Formula; Symmetry; Functional; Formation energy [eV per atom]; experiment
trigonal Mo2C (dimolybdenum carbide); P-31m; r2SCAN; -0.11; Mo2C (β, hexagonal, P63/mmc): formation enthalpy -46 kJ/mol, or -0.159 eV/atom (298 K)
monoclinic AgIn(SeO4)2; C2/m; r2SCAN; -0.88; -